formula, space group, theory, result
beta-FeP4, -, r2SCAN shifted to the HSE06 gap, static refractive index n(0) 3.75; high-frequency relative permittivity 14.0; refractive index at 589 nm 4.55; double refraction at long wavelengths 0.152; birefringence value (Δn) at λ = 589 nm 0.520; photon energy hν at the 1 per micron onset of direct absorption 1.89 eV
orthorhombic Ba3VBS7, "Pnma, orthorhombic", r2SCAN+rVV10, B NQCC (absolute value) 2.44 MHz; highest NQR transition frequency for B 1.23 MHz
monoclinic SrIrCl6, "C2/m, monoclinic", HSE06, calculated energy gap 1.1 eV
orthorhombic CaPd2Ge, "Cmcm, orthorhombic", r2SCAN, spectral extent of optical hyperbolicity 0.00 eV; mean imaginary part of the interband dielectric function from 800 to 2500 nm 26
orthorhombic BaGdCuTe3, "Cmcm, orthorhombic", r2SCAN+rVV10, m_h* along a 0.29 m_0; c-axis hole effective mass 0.84 m_0; hole mass along the b-axis 0.87 m_0
orthorhombic BaSrPdPt, "Amm2, orthorhombic", r2SCAN, ε_1 at 633 nm 3.1; imaginary part of the dielectric function at 633 nm 11
monoclinic Ba8NiAu2Zn, "P2/m, monoclinic", r2SCAN, magnitude of the spin contribution to the zinc magnetic moment in the presence of SOC 0.16 μB; total m_s (with SOC) 0.36 μB per formula unit
wurtzite-stannite Cu2MnSiS4, -, r2SCAN, ΔE to next VB (same spin) 0.05 eV